Computed values

formula  space group  system  theory  result
InAl3N4  Pm  +1% biaxial strain in the (001) plane  GGA-PBEsol  d$_{max}$ from Al to its first coordination shell 1.961 Å; out-of-plane strain ε$_⊥$ for the (001) orientation -0.694 %
monoclinic Al$_4$InGaP$_4$As$_2$  Cm, no. 8  uniaxial strain ∥ [001]: +3%  r²SCAN  d$_{max}$ from Al to its first coordination shell 2.510 Å; mean transverse normal strain -0.704 %
orthorhombic IrCo$_2$Cu$_2$Al  Imm2, no. 44  -  GGA-PBEsol  d$_{max}$ from Al to its first coordination shell 2.714 Å
monoclinic AlNi$_2$Cu$_5$  C2/m, no. 12  under 15 GPa  r²SCAN  d$_{max}$ from Al to its first coordination shell 2.503 Å; volumetric strain -7.082 %
Al4InP2Sb3  Imm2  +0.75% uniaxial strain along [001]  HSE  d$_{max}$ from Al to its first coordination shell 2.676 Å; mean transverse normal strain -0.239 %
orthorhombic Ag$_5$Pd$_3$Al  Imm2, no. 44  ε$_{biax}$ = -1.2% in the (010) plane  r²SCAN  d$_{max}$ from Al to its first coordination shell 2.981 Å; out-of-plane strain ε$_⊥$ for the (010) orientation 1.718 %
orthorhombic Ti$_3$Co$_5$Al$_4$  Pmm2, no. 25  ε$_{biax}$ = +3% in the (010) plane  GGA-PBEsol  d$_{max}$ from Al to its first coordination shell 3.456 Å; out-of-plane strain ε$_⊥$ for the (010) orientation -2.363 %
BaCaAl4Se4Te4  C222  -  r²SCAN  d$_{max}$ from Al to its first coordination shell 2.655 Å
triclinic In$_2$AlGaSe$_4$  P1, no. 1  ε$_{biax}$ = -0.8% in the (010) plane  GGA-PBEsol  d$_{max}$ from Al to its first coordination shell 2.432 Å; out-of-plane strain ε$_⊥$ for the (010) orientation 0.628 %
orthorhombic InAl$_7$N$_2$P$_6$  Pmm2, no. 25  uniaxial strain ∥ [010]: +2.4%  r²SCAN  d$_{max}$ from Al to its first coordination shell 2.412 Å; mean transverse normal strain -0.702 %
orthorhombic In$_4$AlP$_4$Sb  Imm2, no. 44  ε$_{biax}$ = -1.5% in the (001) plane  r²SCAN  d$_{max}$ from Al to its first coordination shell 2.415 Å; out-of-plane strain ε$_⊥$ for the (001) orientation 1.606 %
triclinic Cu$_2$InAlS$_2$Se$_2$  P1, no. 1  under 6 GPa  HSE  d$_{max}$ from Al to its first coordination shell 2.352 Å; volumetric strain -7.681 %